Simulation summary

compound	symmetry	system	method	remark	surface energy [J/m²]
AuCoS₂(112̄0) surface	P6₃/mmc	8.3 Å film	LDA	doubtful: it includes the strain energy of another functional's geometry	1.24
CoTi₂S₄(0 0 1) surface	C2/m	15.3 Å film	PBEsol	-	1.73
LaYAg₂(1 1 0) surface	Fm3̄m	10.4 Å film	r2SCAN	-	0.91
BeCN₂(1 1 0) surface	I4̄2d	5.4 Å film	PBEsol	-	0.30
YCo₂Zn(112̄0) surface	R3m	8.0 Å film	HSE06	doubtful: it includes the strain energy of another functional's geometry	1.47
YPdAs(112̄0) surface	P6₃mc	4.3 Å film	SevenNet-0 (machine-learned potential)	-	1.14
MgRuGa	Amm2	(100) surface, 6.3 Å film	mBEEF	doubtful: it includes the strain energy of another functional's geometry	1.44
ordered Mg₀.₅Zn₀.₅S(112̄0) surface	P3m1	9.7 Å film	HSE12	doubtful: it includes the strain energy of another functional's geometry	0.50
Ti3Zn2Ga	Cmmm	(100) surface, 4.0 Å film	PBEsol	-	1.89
MgCd₂SSe₂(1 0 0) surface	Imm2	12.6 Å film	PBEsol	-	0.42
ytterbium nickel borocarbide(1 0 0) surface	I4/mmm	6.9 Å film	HSE06	doubtful: it includes the strain energy of another functional's geometry	1.93
ZrPtSi	P-62m	(10-10) surface, 15.1 Å film	N12	doubtful: it includes the strain energy of another functional's geometry	2.40
Sc₂Sb(1 0 1) surface	P4/nmm	14.7 Å film	r2SCAN	-	1.54
Mo2RuTe4	P-1	(100) surface, 13.8 Å film	r2SCAN	-	0.24
Zr₆MoAg(1 0 0) surface	C2/m	4.7 Å film	BEEF-vdW	doubtful: it includes the strain energy of another functional's geometry	1.54
Ta₃Cr(1 1 0) surface	P4/mmm	6.7 Å film	HISS+SOC	doubtful: it includes the strain energy of another functional's geometry	3.13
FeTi₂Si₂(1 0 0) surface	P4/mbm	12.0 Å film	BEEF-vdW	doubtful: it includes the strain energy of another functional's geometry	2.41
Ti5In4	I4/mmm	(110) surface, 7.1 Å film	MACE-MPA-0 (machine-learned potential)	-	1.38
trititanium aluminide(1 0 0) surface	I4/mmm	3.9 Å film	HSE12s	doubtful: it includes the strain energy of another functional's geometry	1.88
lithium azide (LiN₃)	C2/m	(0 1 0) face, 8.2 Å film	r2SCAN	-	0.25
ordered LaP₀.₅As₀.₅(1 1 0) surface	P4/mmm	6.0 Å film	WC	doubtful: it includes the strain energy of another functional's geometry	0.70
Ag₂SiSe₃(0 1 0) surface	Cmc2₁	10.8 Å film	PET-OMAD-S (machine-learned potential)	-	0.18
Zr4CN3	P-3m1	(11-20) surface, 8.0 Å film	HSE12	doubtful: it includes the strain energy of another functional's geometry	2.82
RuCoGaGe	F-43m	(110) surface, 8.3 Å film	AM05	doubtful: it includes the strain energy of another functional's geometry	1.46